First-principles data

Li$_{2}$NiOs$_{3}$Si$_{2}$ (P$\bar{4}$m2)
functional: DFT-r2SCAN
theoretical band gap: 0.0 eV

Lu3Ag2AuO6 (C2/m)
functional: DFT-HSE06
theoretical band gap: 3.6 eV

CdMg$_{2}$Pb$_{2}$Pd$_{5}$ (I4/m)
functional: DFT-r2SCAN
theoretical band gap: 0.0 eV

As$_{2}$CsIrRu (P4$_{2}$/mmc)
functional: DFT-r2SCAN
theoretical band gap: 0.0 eV

half-Heusler AsCdLi
functional: r²SCAN+rVV10
theoretical band gap: 0.5 eV

Ga$_{2}$H$_{8}$KNa (R$\bar{3}$m)
functional: DFT-HSE06
theoretical band gap: 5.5 eV

Br$_{3}$Cl$_{2}$LaO$_{4}$ (P2/m)
functional: DFT-HSE06
theoretical band gap: 1.4 eV

Ca2Pt2Si (Fdd2)
functional: DFT-r2SCAN
theoretical band gap: 0.0 eV